Simulation summary

According to DFT-r2SCAN, the (001) surface of Ba2Y2O5 (C2/m) (ending in half a plane of O over Ba) has a directionally averaged tensile surface stress of 1.2 N/m.
At the DFT-HSE06 level, the (0001) Mo2 S1 Se3 surface (P-6m2, no. 187) (top layer S, then Mo, from the bulk band edges) shows an ionisation energy of 5.51 eV.
At the r2SCAN+rVV10 with HSE06 band edges level, a Sm-on-Au antisite defect in Au3Bi4Sm3 (I-43d, no. 220) shows an unpaired electron count excluding 4f shells at charge +2 of 0.00, an unpaired electron count excluding 4f shells at charge +1 of 1 and an unpaired electron count excluding 4f shells at charge 0 of 0.00.
At the r2SCAN+rVV10 level, the (1 1 4) alpha-HgI2 surface (top layer half a layer of I, then half a layer of Hg, half a layer of I and I) shows a directionally averaged tensile surface stress of 0.0 N/m.
According to DFT-r2SCAN, the (110) surface of NiB (Cmcm) (ending in Ni over B) has a γ_surf of 2.05 J m-2.
At the r2SCAN+rVV10 with HSE06 band edges level, a Te_i center in Be2 Mg1 Te3 (Cc, no. 9) shows an ε(2-/-) − E_v of 2.29 eV and an E_c − ε(2-/-) of 0.47 eV.
At the r2SCAN with HSE06 band edges level, a C_P center in Al4 Ga1 P5 (Imm2, no. 44) (4d (0, 0.3, 0.75), growth limit minimizing the defect's ΔH_f) shows a defect formation energy E^f for a mid-gap Fermi level of 1.13 eV.
At the DFT-r2SCAN level, the (0 1 0) β-NaFeO2-type CdGeN2 surface (top layer N, then CdGe, from the bulk band edges) shows an ionisation energy of 6.13 eV.
According to r2SCAN+rVV10, a random mixed crystal of Pb0.867Zn0.133Se (Fm-3m, no. 225) has an atomic volume of 28.2 A^3/atom.
At the r2SCAN+rVV10 with HSE06 band edges level, a Sb_Te center in pyrite-type MgTe2 (remark: further charges may be stable) shows an ε(-/0) − E_v of 0.42 eV and an E_c − ε(-/0) of 1.40 eV.
According to r2SCAN+rVV10, the (1 1 2) Mg1 Se2 Zn1 surface (P-4m2, no. 115) (top layer Mg1 Se2 Zn1, then Mg1 Se2 Zn1, from the bulk band edges) has an electron affinity χ of 3.83 eV.
At the r2SCAN with HSE06 band edges level, a V_O center in Ge1 In7 Ir1 O8 (F-43m, no. 216) (Wyck. 16e, frac. coords 0.6 0.6 0.6, defect's lowest-energy growth limit) shows a defect formation energy E^f for a mid-gap Fermi level of -0.34 eV.
According to DFT-r2SCAN, the (0 1 0) Cs3 O12 S3 Yb1 surface (Cc, no. 9) (top layer CsO, then Cs) has a γ_surf of 0.24 J m-2.
At the DFT-r2SCAN level, the (100) surface of TmCuAs2 (P4/nmm) (ending in TmCuAs2 over TmCuAs2) shows a shift of the outer Tm atoms toward the vacuum, relative to the slab midplane of -0.27 Å and a shift of the outer Cu atoms toward the vacuum, relative to the slab midplane of -0.34 Å.
At the DFT-r2SCAN level, the (0 1 0) F1 Mo1 O4 Sm1 surface (P21/c, no. 14) (top layer O, then O) shows a shift of the outer O atoms toward the vacuum, relative to the slab midplane of -0.09 Å.
According to DFT-HSE06, the (1-10) surface of C18H12F4MnN2O6 (P-1) (ending in half a plane of H over H, 2 O (out of CO2), F (out of CF), C (out of CH) and C, from the bulk band edges) has an electron affinity χ of 3.36 eV.
At the DFT-r2SCAN level, the (11-1) surface of BaPt2Sb2 (C2/m) (ending in Sb over Pt and, on the other side, ending in Sb over Pt and Sb) shows an average surface energy of 0.72 J m-2 and a tensile surface stress averaged over both faces and all in-plane directions of 0.9 N/m.
At the r2SCAN+rVV10 level, the (0 0 1) K1 S2 Sb1 surface (C2/c, no. 15) (top layer S, then KSb) shows a shift of the outer S atoms toward the vacuum, relative to the slab midplane of -0.02 Å.
At the DFT-r2SCAN level, the Ce_Rh–Rh_Ce double antisite in Ce1 Rh3 (Pm-3m, no. 221) (charge: 0) shows an antisite pair formation energy (nearby sites) of 2.83 eV.
According to DFT-r2SCAN, the (1 0 0) Cr1 N2 Zn1 surface (Pna21, no. 33) (top layer Cr1 N2 Zn1, then Cr1 N2 Zn1) has a directionally averaged tensile surface stress of -0.7 N/m.
According to r2SCAN with HSE06 band edges, a Si_N center in Hf2 N2 S1 (P-3m1, no. 164) (remark: further charges may be stable) has an emission linewidth at room temperature for hole capture by the -1 charge state of 0.40 eV.
According to r2SCAN with HSE06 band edges, a V_Mg center in Cu2 Mg1 S1 Se3 Si1 (Cm, no. 8) (at the defect's most favorable μ limit) has an E_form at the VBM (q = 0) of 2.31 eV, an E_form at the VBM (q = -1) of 2.31 eV and an E_form at the VBM (q = -2) of 2.73 eV.
At the r2SCAN with HSE06 band edges level, an Ag_Ba center in Ag1 Ba1 S3 Sc1 (Pnma, no. 62) (at the defect's most favorable μ limit) shows a defect formation energy E^f for a mid-gap Fermi level of 0.30 eV.
At the DFT-HSE06 level, the (112) surface of AgGaGeO4 (I-4) (ending in half a plane of O over AgGaGe, from the bulk band edges) shows an electron affinity χ of 4.44 eV.